DFT results

Formula, Functional, Remark, Electron barrier [eV], Hole barrier [eV]
TaC (100) contact on SiC (110) [F-43m], r2SCAN+rVV10 with HSE06 band edges, this method failed a lab check: a barrier's change between two metals on one substrate, 0.483, 1.74
MoB2 (10-14) contact on BaTe3 (100), r2SCAN+rVV10 with HSE06 band edges, this method failed a lab check: a barrier's change between two metals on one substrate, 0.970, 0.413